{"formula": "CuSbAsTe", "sg": "R-3m, rhombohedral", "xc": "r²SCAN+rVV10", "unscreened Drude ħω_p [eV]": 2.98, "lowest principal unscreened plasma frequency [eV]": 1.63, "lowest plasmon excitation energy [eV]": 16.61, "solar absorptance at zero transmittance [%]": 59, "T_lum (film thickness 10 nm) [%]": 48, "spectral width of the hyperbolic regime [eV]": 0.00}
{"formula": "ordered LaIn2.5Ga0.5", "sg": "Amm2, orthorhombic", "xc": "r2SCAN", "unscreened Drude ħω_p [eV]": 3.61, "lowest principal unscreened plasma frequency [eV]": 2.78, "lowest plasmon excitation energy [eV]": 12.00, "−ε_1/ε_2 at 633 nm": 0.57, "solar absorptance at zero transmittance [%]": 34, "T_lum (film thickness 10 nm) [%]": 21}